DFT results

reactant complex of the gas-phase abstraction Pt(MeCp)(CH3)3 + NH2 → Pt(MeCp)(CH2)(CH3)2 + NH3, S = 1/2 by PBE0-D3(BJ)//ωB97X-D3(BJ) (remark: not checked against measurements) -> enthalpy at 298 K relative to the separated reactants -11.2 kJ/mol